DFT results

gaseous BMe(PH3), name: methyl(phosphine)boron | ωB97X-D3(BJ) (remark: a ground state's spin is unsure) | ZPVE 1.801 eV
am-InGaZnO<sub>4</sub>, O atom (bonded to 1 In, 1 Ga and 2 Zn at 1.84 to 2.27 Å), pristine, quenched model 2 | r2SCAN with semicore states (remark: such values missed their lab check; a learned potential made the glass) | ¹⁷O C_Q -3.08 MHz
InP(110) surface without adsorbates, reaction Zn (adatom) + In (top layer) → Zn (top layer) + In (adatom) (an adatom's exchange into the top layer), 1.47 nm² surface cell | r2SCAN+rVV10 | lower bound on the imaginary mode frequency at the first-order saddle point 65 cm⁻¹
alpha-quartz SiO<sub>2</sub>, Ge<sub>Si</sub>-O<sub>i</sub> complex, charge +1, spin 1/2, about C1 symmetry, nucleus: O with 1 Si at 1.64 Å and 1 Ge at 1.70 Å, 2.63 Å from the atom with the most spin | HSE06 hybrid DFT | ¹⁷O Fermi contact term -7.20 MHz | anisotropic part b of the ¹⁷O hyperfine interaction (A∥ = a<sub>iso</sub> + 2b) -4.66 MHz | ¹⁷O quadrupolar coupling constant C<sub>Q</sub> -7.23 MHz | quadrupolar asymmetry parameter η<sub>Q</sub> 0.26 | net spin within the atom's Voronoi cell 0.023 electrons | site-projected net spin of s character (PAW sphere) 0.001 electrons
aqueous SiCl<sub>3</sub>-Cl + H2O reaction (Si–Cl cleavage assisted by HF), 3 additional explicit water molecules, 1 M etchant, associative mechanism, second alternative to the lowest pathway found | ωB97M-V/C-PCM//B3LYP-D4 (remark: this method missed its lab check) | ΔG‡(25 °C, largest rise from reactants or any earlier minimum) 61.0 kJ/mol
amorphous In-Ga-Zn oxide (In:Ga:Zn = 2:1:3), Zn atom (bonded to 5 O; 3.33 Å from the defect) at an O vacancy holding one H (charge -1; as H on metal; the missing O was bonded to 1 In, 1 Ga and 2 Zn; nearest metals In at 1.9 Å, Ga at 1.9 Å, Zn at 2.4 Å, Zn at 2.4 Å and Zn at 3.4 Å) | r2SCAN meta-GGA (remark: not checked against measurements; a learned potential made the glass; it may ionize in a larger cell; metals trap two of the electrons, and in HSE06 such forms are almost never as stable as charge +1; without the cell's charged background, about 0.2 eV higher per unit of positive charge; with the core hole its sign may differ) | Zn 1s BE shift (initial state only) vs. mean Zn BE of the defect-free film 0.27 eV | initial-state ΔBE(Zn 1s) vs. the same atom without the defect 0.05 eV
Br<sub>2</sub> on clean C54-TiSi<sub>2</sub>(001), coverage 0.64 per nm², reacted: split into 2 × Br (on Ti), 1 Br-Br bond opened | RPBE (remark: the thin slab distorts; the surface is metastable, as it has a lower form) | shortest bond from adsorbate Br to surface Ti 2.45 Å
Rh_4 on Si(111) terminated with 1 ML CH<sub>3</sub>, counted as one CH<sub>3</sub> per top Si atom, before reaction with the surface | HSE06+D3(BJ)//r2SCAN+rVV10 (remark: the same calculation in r2SCAN+rVV10 missed its lab check; rests on an intact structure that is metastable against reacting with the surface; the flat form may be barely stable, or a saddle; the flat form isn't level) | energy of the heaped or upright form less the flat-lying form -2.75 eV
clean Si(001)-2×1 having a lone gallium atom in the subsurface position just under the site, reaction AsH3(g) → AsH2* + H* (dissociative adsorption) at the two atoms of one dimer (bare Si and bare Si), 2.36 nm² surface cell | r2SCAN+rVV10 (remark: not checked against measurements) | E(product) − E(separated reactants) -2.46 eV
BBr(a) → B(a) + Br(a) dissociation step on the W(110) facet | rev-vdW-DF2 (remark: not checked against measurements) | Δ<sub>r</sub>E for separately adsorbed species -0.76 eV
reaction cyclo[C(CH(CH3)2)CHCHC(CH3)(O)CHCH]* → cymene* + O* on Ru(10-15), cymene: p-cymene | rev-vdW-DF2 (remark: not checked against measurements) | Δ<sub>r</sub>E for separately adsorbed species -1.36 eV
amorphous 2:3:1 indium-gallium-zinc oxide, 12 Zn atoms, pristine, quenched model 2 | r2SCAN meta-GGA (remark: not checked against measurements; a learned potential made the glass) | site-to-site standard deviation of the initial-state zinc 1s core-level shift 0.24 eV | min. Zn 1s ΔE<sub>B</sub> (initial state, vs. mean) -0.33 eV | maximum initial-state Zn 1s binding-energy shift relative to the mean over these atoms 0.54 eV
dissociation of adsorbed CNH into adsorbed CN and H on the Al/Rh-terminated RhAl(110) surface | harmonic transition-state theory on RPBE//rev-vdW-DF2 | log10(k<sub>1</sub>/s⁻¹), forward step, T = 200 °C 2.2 | log10(k<sub>1</sub>/s⁻¹), forward step, T = 300 °C 4.0 | log10(k<sub>1</sub>/s⁻¹), forward step, T = 400 °C 5.3 | log10 of the reverse rate constant in s⁻¹ at 300 °C, per site at unit coverages 5.1
pair of neutral He and Au atoms in vacuum, lowest-energy state found, with respect to the isolated atoms | scalar-relativistic r2SCAN (remark: not checked against measurements) | interaction energy at a separation of 0.8 Å 51.80 eV | interaction energy at a separation of 0.9 Å 31.65 eV | interaction energy at a separation of 1 Å 19.49 eV | interaction energy at a separation of 1.1 Å 12.06 eV | interaction energy at a separation of 1.2 Å 7.529 eV | interaction energy at a separation of 1.3 Å 4.772 eV
dissociation of adsorbed MoO<sub>2</sub>Cl<sub>2</sub> into adsorbed MoOCl<sub>2</sub> and O on Mo(111) | r2SCAN+rVV10//rev-vdW-DF2 (remark: the same calculation in rev-vdW-DF2 missed its lab check; it probably has a faster way to split) | energy barrier for the surface reaction from the adsorbed initial state 0.64 eV | apparent activation barrier, referenced to the gas-phase reactant -6.19 eV
amorphous 1:1:4 indium-gallium-zinc oxide, Zn atom (neighbours O at 1.89, 1.91 and 1.92 Å; nearest metal Zn at 2.85 Å; 2.32 Å from the defect) at an O vacancy (charge +2; the missing O was bonded to 1 In, 1 Ga and 1 Zn; nearest metals In at 2.2 Å, Zn at 2.3 Å, Ga at 2.8 Å, Zn at 3.1 Å and Zn at 3.4 Å) | r2SCAN meta-GGA (remark: not checked against measurements; a learned potential made the glass; without the cell's charged background, about 0.2 eV higher per unit of positive charge; with the core hole its sign may differ) | Zn 1s BE shift (initial state only) vs. mean Zn BE of the defect-free film 0.93 eV | initial-state ΔBE(Zn 1s) vs. the same atom without the defect 0.85 eV
polar orthorhombic ZrO<sub>2</sub> with Ce substituting for 18.8% of the cations, zero external stress, random alloy modelled by one Zr<sub>26</sub>Ce<sub>6</sub>O<sub>64</sub> SQS | r2SCAN meta-GGA | lattice constant a 5.335 Å | lattice constant b 5.157 Å | lattice constant c 5.180 Å
LiLaBi2 (space group P4/nmm), r2SCAN structure | LAK (remark: without dispersion, so weakly bound layers or chains may lie too far apart) | ballistic-limit conductance per cross-sectional area, current crossing the (001) plane 0.0988 ×10¹⁵ S/m² | ballistic-limit conductance per cross-sectional area, current crossing the (100) plane 0.380 ×10¹⁵ S/m² | ballistic-limit conductance per cross-sectional area, current crossing the (110) plane 0.334 ×10¹⁵ S/m² | ballistic-limit conductance per cross-sectional area, current crossing the (101) plane 0.355 ×10¹⁵ S/m² | ballistic-limit conductance per cross-sectional area, current crossing the (111) plane 0.323 ×10¹⁵ S/m²
gaseous SiHBrI2, name: bromodiiodosilane | B2GP-PLYP-D3(BJ)//ωB97X-D3(BJ) | IP_vert 9.53 eV
ferroelectric orthorhombic HfO<sub>2</sub>, Mo<sub>Hf</sub> center | r2SCAN meta-GGA (remark: the spin is unsure) | no. of unpaired electrons for defect charge +2 0.0 | no. of unpaired electrons for defect charge +1 1 | no. of unpaired electrons for defect charge 0 2 | no. of unpaired electrons for defect charge -1 3 | no. of unpaired electrons for defect charge -2 2 | no. of unpaired electrons for defect charge -3 1
gas-phase reaction AlBr3 + NH3 → AlBr2(NH2) + HBr | PBE0-D3(BJ) (remark: not checked against measurements) | reaction enthalpy at 298 K 55.5 kJ/mol | ΔS(298 K, 1 bar) for the reaction 6 J/(mol K)
gas-phase dissociative ionization e⁻ + tfac → CH3C(O)CHCO⁺ + CF3 + 2 e⁻, parent molecule: the neutral radical of the trifluoroacetylacetonato ligand | r2SCAN-D4//ωB97X-D3(BJ) (remark: not checked against measurements) | thermochemical threshold at 0 K 10.37 eV
ordered Hf<sub>0.5</sub>Zr<sub>0.5</sub>O<sub>2</sub> (space group Cmmm, No. 65), S<sub>O</sub> center, site 4j, neighbors 2 × Hf + 1 × Zr, mean distance 2.10 Å | r2SCAN with HSE06 band edges (remark: an unsure finite-size correction) | ZPL position for electron capture by a center of charge +6 3.24 eV | lattice reorganization energy λ (e⁻ capture, initial q = +6) 2.74 eV | mean phonon energy of the q → q − 1 electron-capture transition with q = +6 31 meV | Huang–Rhys factor (lower bound) for electron capture in the +6 charge state 88.5 | classical barrier for nonradiative electron capture in the +6 charge state 0.02 eV
the gas-phase ion-pair formation e⁻ + SiF2BrI → SiF2Br⁺ + I⁻ + e⁻ | CCSD(T)//ωB97X-D3(BJ) (remark: not checked against measurements) | thermochemical threshold at 0 K 8.63 eV
the gas-phase reaction TeCl(OEt) → TeCl + OEt | CCSD(T)//PBE0-D3(BJ) (remark: not checked against measurements; spin-orbit coupling is treated only roughly) | BDE at 298 K 226.4 kJ/mol
CH<sub>3</sub>CCH(ads) → CH<sub>3</sub>CC(ads) + H(ads) on ε-TaN(10-11) (N termination) | rev-vdW-DF2 (remark: not checked against measurements) | Δ<sub>r</sub>E for separately adsorbed species -0.01 eV
the reactant complex of the gas-phase reaction MoOCl4 + SiH(OSiH3)3 → MoH(O)Cl3 + SiCl(OSiH3)3, singlet; second reactant: a molecular model of a hydride; surface modeled: silica | PW6B95-D3(BJ)//ωB97X-D3(BJ) (remark: not checked against measurements) | ΔH(298 K) relative to separated reactants -51.3 kJ/mol
pair of neutral Fe and Os atoms in vacuum, lowest electronic state found, head-on collision, vs. center-of-mass energy | scalar-relativistic CCSD(T) (remark: not checked against measurements; lacks spin-orbit coupling, which matters here; less sure, as one determinant describes the pair poorly) | r<sub>min</sub>(E = 1 eV) 1.726 Å | r<sub>min</sub>(E = 3 eV) 1.642 Å | r<sub>min</sub>(E = 10 eV) 1.465 Å
the aqueous cleavage of the Si-Br bond of Si(SiH3)3-Br (a cluster model of silicon after a halogen's etch) by H3PO4, 3 further explicit waters, etchant at 1 mol/L, associative path | ωB97M-V/C-PCM//B3LYP-D4 (remark: this method missed its lab check; no saddle was found, so a constrained structure stands in for it) | ΔG of TS2 vs. separated reactants (Si–Br cleavage, 25 °C) 32.2 kJ/mol
CsCl-type RuAl(110) / O (3.2 atoms/nm²) / CsCl-type RuAl(110) stack, stacking from bottom to top, close-packed rows parallel | r2SCAN meta-GGA (remark: an idealized interface) | Bader net charge per nm² of interface, O -4.6 e/nm²
cleavage of the Si-N bond in Si(OH)<sub>3</sub>-NHSiH<sub>3</sub> (a Si3N4 model cluster) by aqueous F⁻, 3 extra explicit H2O, [etchant] = 1 M, associative pathway | PBE0-D3(BJ)/SMD//B3LYP-D4 (remark: this method missed its lab check; in ωB97M-V/SMD it lies below a neighboring minimum, so is no barrier from that side) | G(TS3, H transfer) − G(isolated reactants) at 25 °C 57.9 kJ/mol
a-InGaO (In:Ga = 3:1), O atom (bonded to 3 In at 2.02 to 2.11 Å), pristine, quenched model 2 | r2SCAN meta-GGA (remark: such values missed their lab check; a learned potential made the glass) | ¹⁷O C_Q 4.97 MHz | η<sub>Q</sub> 0.77